1. monoclinic YSc3Al2N6 [Cm], uniaxially strained by -1.5% along [001]: DFT-PBE computed band gap 0.5 eV